DFT results

At the DFT (r2SCAN) level, tetragonal K3NaO2 [P-4m2] shows a density of 2.41 g/cm³, an energy above the convex hull of competing phases of 55 meV atom⁻¹ and an E_coh of 2.71 eV/atom. At the DFT-PBE level, Cs2NaMn3F12 [R-3] shows a density of 3.62 g/cm³, an energy above the convex hull of competing phases of -12 meV atom⁻¹ and an E_coh of 4.21 eV/atom.